Calculated properties

Be-doped monoclinic Hf0.5Zr0.5O2 (P21/c) with Be on 3.12% of cation sites and charge-compensating vacancies on 1.56% of O sites, epitaxially strained to the (111) plane of the polar phase at 0% biaxial strain, in its own lowest-energy orientation, single Zr16Hf15BeO63 SQS
functional: r2SCAN+rVV10
remark: the monoclinic phase is strongly distorted
average Born effective charge of Be: 2.00 e
average Born effective charge of Hf: 5.23 e
average Born effective charge of Zr: 5.28 e
average Born effective charge of O: -2.62 e